## C4Hf2NbTa (P2/m)
r2SCAN results
ρλ along the worst axis: 11.0 ×10⁻¹⁶ Ω m²

## Cu2NiPd6 (Fmmm)
r2SCAN results
ρλ along the worst axis: 12.1 ×10⁻¹⁶ Ω m²
transport spin polarization: 24 %

## AuLa2Ru (P4/mmm)
r2SCAN results
ρλ along the worst axis: 15.7 ×10⁻¹⁶ Ω m²

## Fe3Nb2Zn (P6_3/mmc)
r2SCAN results
ρλ along the worst axis: 21.2 ×10⁻¹⁶ Ω m²

## CrMn2Ir (P4/mmm)
r2SCAN results
ρλ along the worst axis: 22.3 ×10⁻¹⁶ Ω m²
transport spin polarization: 41 %

## Ce2N6Sr3U (C2/m)
r2SCAN results
ρλ along the worst axis: 99.7 ×10⁻¹⁶ Ω m²
transport spin polarization: 91 %

## RhY8Zn2 (C2/m)
r2SCAN results
ρλ along the worst axis: 39.7 ×10⁻¹⁶ Ω m²
transport spin polarization: 13 %

## P2Pd5Sr2 (P4/mmm)
r2SCAN results
ρλ along the worst axis: 24.4 ×10⁻¹⁶ Ω m²